First-principles data

(0001)-oriented β-Si3N4 with surface concentrations of 6.0 × 10¹⁴ NH2/cm² and 6.0 × 10¹⁴ NH/cm², N atom (in C6H18N3Sn; bonded to 2 C and Sn; accepting an H bond from N; one of 3 alike) of the adsorbed product of the step N-H* + Sn(NMe2)4 → N-Sn(NMe2)3* + HNMe2, adsorbate coverage of 0.67 per nm² / r²SCAN on r²SCAN+rVV10 geometries (remark: the product may have lower forms) / N Bader charge (ground state): -1.29 e / final-state partial charge on N from Bader analysis, including the charge of the core hole: -1.20 e / adsorbate Bader electron gain in the core-hole state (overstates charge transfer): 0.17 / peak-to-peak variation of the initial-state nitrogen 1s shift among like atoms: 0.32 eV
bare AlN (10-10) substrate, N atom (in C2H6N; bonded to 2 C, and to Al of the surface) of reacted SiH(NMe2)3 (split into C4H13N2Si (on Al and N) and C2H6N (on Al)), adsorbate coverage of 1.08 per nm² / r²SCAN on r²SCAN+rVV10 geometries (remark: other products may be lower) / N Bader charge (ground state): -1.45 e / final-state partial charge on N from Bader analysis, including the charge of the core hole: -1.30 e / adsorbate Bader electron gain in the core-hole state (overstates charge transfer): 0.17